Calculations on the complex formed by Hf-site Sn and a N interstitial defect (Sn(Hf)–N(i)) in m-hafnia (charge -1, on the O site with 3 Hf at 2.04 to 2.14 Å) with DFT (r2SCAN) (remark: such values missed their lab check, which had only other elements) yield a hafnium 4f initial-state core-level shift (CLS) in binding energy with respect to the pristine crystal, for the one atom with the lower value among 2 inequivalent types 2.6 Å from the center of the defect of -0.45 eV, an initial-state Hf 4f core-level binding energy shift relative to the pristine crystal for an atom 2.6 Å from the defect center (higher value of 2 inequivalent site types at that distance) of -0.30 eV, a defect-induced change in the 4f binding energy of one hafnium atom 3.4 Å from the center of the defect (initial-state model, relative to the perfect crystal) of -0.08 eV, a defect-induced change in the 4f binding energy of one hafnium atom 3.6 Å from the center of the defect (initial-state model, relative to the perfect crystal) of -0.18 eV, a defect-induced change in the 4f binding energy of one hafnium atom 5.4 Å from the center of the defect (initial-state model, relative to the perfect crystal) of -0.33 eV and a defect-induced change in the 4f binding energy of one hafnium atom 5.5 Å from the center of the defect (initial-state model, relative to the perfect crystal) of -0.31 eV.
With DFT (r2SCAN), we obtain for the complex formed by O-site N and a vacant O site (N(O)–Va(O)) in zircon-type hafnium orthosilicate (charge +1) (remark: such values missed their lab check, which had only other elements; the frozen core may make Hf's shifts 10 to 20% too large) a defect-induced change in the 4f binding energy of one hafnium atom 1.9 Å from the center of the defect (initial-state model, relative to the perfect crystal) of 0.04 eV, a defect-induced change in the 4f binding energy of one hafnium atom 3.3 Å from the center of the defect (initial-state model, relative to the perfect crystal) of -0.17 eV and a defect-induced change in the 4f binding energy of one hafnium atom 3.5 Å from the center of the defect (initial-state model, relative to the perfect crystal) of 0.59 eV.
With DFT (r2SCAN), we obtain for C on O's site next to F on O's site in HfZrO4 (space group Pc) (polar orthorhombic phase, Hf and Zr in alternate (001) planes, charge -3, on the O site with 2 Hf at 2.12 to 2.24 Å and 2 Zr at 2.15 to 2.26 Å and the O site with 2 Hf at 2.04 to 2.13 Å and 1 Zr at 2.17 Å) (remark: such values missed their lab check, which had only other elements; the frozen core may make Hf's shifts 10 to 20% too large) a defect-induced change in the 4f binding energy of one hafnium atom 1.5 Å from the center of the defect (initial-state model, relative to the perfect crystal) of -0.84 eV, a defect-induced change in the 4f binding energy of one hafnium atom 2.4 Å from the center of the defect (initial-state model, relative to the perfect crystal) of -0.94 eV, a defect-induced change in the 4f binding energy of one hafnium atom 3.0 Å from the center of the defect (initial-state model, relative to the perfect crystal) of -0.02 eV and a defect-induced change in the 4f binding energy of one hafnium atom 5.1 Å from the center of the defect (initial-state model, relative to the perfect crystal) of -0.95 eV.